amorphous InGaZnO4, In atom (neighbours O at 2.06, 2.07, 2.17 and 2.21 Å; nearest metal In at 2.93 Å; 1.86 Å from the defect) with the most spin in its sphere at an O vacancy (charge +1; the missing O was bonded to 2 In and 1 Zn; nearest metals In at 1.9 Å, In at 1.9 Å, Zn at 2.9 Å, Zn at 3.4 Å and Ga at 3.6 Å)
functional: HSE06 on r2SCAN geometries
remark: not checked against measurements; a learned potential made the glass; this method's Ga and In couplings were 30 to 70% too small in two measured radicals; the isotropic part lacks core polarization; this form is never the stable one in HSE06
¹¹⁵In hyperfine tensor average (A_xx + A_yy + A_zz)/3: 2381 MHz
principal ¹¹⁵In hyperfine coupling constant of least magnitude: 2289 MHz
¹¹⁵In hyperfine coupling tensor principal component (intermediate in magnitude): 2293 MHz
principal value of A(¹¹⁵In) with the largest magnitude: 2563 MHz